Calculated properties

| compound | space group | theory | bulk modulus [GPa] | measured |
|---|---|---|---|---|
| InGaBAl3P6 | Cm, #8 | GFN1-xTB (tight binding) | 77 | - |
| Ta2CSe | Imm2, #44 | GGA-PBEsol | 230 | - |
| SnGe | P63mc, #186 | GFN1-xTB (tight binding) | 65 | - |
| Sn4AsP3 | Pm-3m | PET-OMAD-S (machine-learned potential) | 76 | - |
| MgCdZn2O4 | Amm2, #38 | MACE-MPA-0 (machine-learned potential) | 96 | - |
| Ba3Zn3As2TeO14 | P321 | MACE-MPA-0 (machine-learned potential) | 73 | - |
| TaNb | Pm-3m, #221 | optB88-vdW | 182 | - |
| Ge3C | P-4m2, #115 | MACE-MPA-0 (machine-learned potential) | 132 | - |
| MgInAl2Si2 | Pmn21, #31 | LDA | 68 | - |
| RhSb2Se8 | P-1 | GGA-PBE | 40 | - |
| ScAlP2 | P3m1, #156 | PET-OMat-S+D3(BJ) (machine-learned potential) | 73 | - |
| ZrSn2S3Se3 | Cm | MACE-MPA-0+D3(BJ) (machine-learned potential) | 30 | - |
| Ba4I7Cl | Pm | LDA | 29 | - |
| RuCoSi | P-62m, #189 | PET-OMat-S (machine-learned potential) | 214 | - |
| Mg2SnGeO6 | R3 | GGA-PBE | 148 | - |
| zinc blende tin monocarbide | F-43m, #216 | optB88-vdW | 115 | - |
| Mo6AlPt | Pm-3, #200 | PET-OMat-S (machine-learned potential) | 218 | - |
| Sn5GeC6 | P31m, #157 | LDA | 153 | - |
| Nb2WMo | Cmmm, #65 | GGA-PBEsol | 242 | - |
| Y2Sc3N5 | C2/m, #12 | GGA-PBEsol | 190 | - |
| In2GaAl3P6 | P31m | GFN1-xTB (tight binding) | 70 | - |
| K8SeS3 | Pm-3m, #221 | r²SCAN | 20 | - |
| YInGa2Al2N6 | P1, #1 | MACE-MPA-0+D3(BJ) (machine-learned potential) | 157 | - |
| Hf2TaNb2CN4 | Cm | PET-OMat-S (machine-learned potential) | 263 | - |
| Sn2Ge3S2Te3 | Cm, #8 | PET-MAD-S 1.6 (machine-learned potential) | 29 | - |
| HgZn7S8 | Pm | SevenNet-l3i5 (machine-learned potential) | 65 | - |
| 2H-carborundum | - | GFN1-xTB (tight binding) | 203 | SiC (phase not stated): bulk modulus 213 GPa (ceramic) |
| Al4As2S3 | P-6m2, #187 | PET-OMAD-S (machine-learned potential) | 78 | - |
| Pt2GeSi | Pmn21, #31 | PET-OMAD-S (machine-learned potential) | 175 | - |
| ScInAlN3 | P21/m, #11 | MACE-MPA-0+D3(BJ) (machine-learned potential) | 223 | - |
| InGaAl2AsSb3 | Pm, #6 | PET-OMAD-S (machine-learned potential) | 50 | - |
| ZrPtS2Se2 | Pm | PBE+D3(BJ) | 43 | - |